First-principles data

r2SCAN run on ordered In0.75Ga0.25Te (space group I-42m) (remark: doubtful: it includes the strain energy of another functional's geometry) finished: formation energy per atom = -0.4 eV per atom
SevenNet-0 (machine-learned potential) run on In4N3F3 (space group C2) finished: G_VRH = 40.08 GPa, E_VRH = 106.8 GPa, νH = 0.333, polycrystalline longitudinal sound velocity = 4.997 km/s, polycrystalline transverse sound velocity = 2.502 km/s, Debye temperature ΘD from the average sound velocity = 342.8 K
SCAN run on LaZn3Si2 (space group P6/mmm), initialized in the P6/mmm phase finished: DOS within ~0.4 eV of EF = 0.420 states/eV per atom
rev-vdW-DF2 run on WReSe4 (space group P-6m2) finished: DOS within ~0.2 eV of EF = 0.588 states/eV per atom, spin polarisation near the Fermi level = 11.88 %, maximum local spin moment = 0.339 Bohr magnetons
GFN1-xTB (tight binding) run on ZrTi6N7 (space group C2/m), +0.75% biaxial strain parallel to (001) finished: cell volume per atom = 9 Å³ per atom
PBE+U run on ordered ZnSe0.5Te0.5 (space group P3m1) finished: harmonic mean of the directional hole effective masses = 0.243 mₑ
PBE run on ordered Si0.75Ge0.25O2 (space group Cmmm) finished: formation energy per atom = -2.3 eV per atom
PET-MAD-S 1.6 (machine-learned potential) run on InAlPSb (space group Pmm2) finished: Debye temperature ΘD from the average sound velocity = 275.6 K
PBEsol run on CoPdPt2Ge2Si2 (space group I4mm) finished: cell volume per atom = 14 Å³ per atom
r2SCAN run on SnSi2 (space group Imma), fixed GeSi2 cell finished: DOS within ~0.2 eV of EF = 0.094 states/eV per atom
LDA run on 1T-titanium ditelluride finished: formation energy per atom = -0.7 eV per atom; vs expt.: formation enthalpy = -50.9 kcal/mol
r2SCAN run on Nb5B6 (space group Cmmm) finished: DOS within ~0.4 eV of EF = 0.268 states/eV per atom
LDA run on magnesium metastannate (space group P4mm) finished: crystal density = 4.798 g/cm3, cell parameter a = 3.693 Å, c lattice constant = 4.848 Å
LDA run on Mg2SnGeO6 (space group R3) finished: crystal density = 5.455 g/cm3, average nearest-neighbour interatomic distance = 1.941 Å, cell parameter a = 5.087 Å, c lattice constant = 13.69 Å, first-shell ⟨d⟩ at the Mg site = 2.059 Å
PBE+D3 run on Al2NP (space group P3m1), P = 10 GPa (remark: without LO-TO splitting) finished: maximum zone-center phonon frequency (no LO-TO splitting) = 695 cm⁻¹
r2SCAN run on HfNb2C3 (space group C2/m), ordering with C2/m symmetry, 44% of pairs unlike finished: DOS within ~0.4 eV of EF = 0.305 states/eV per atom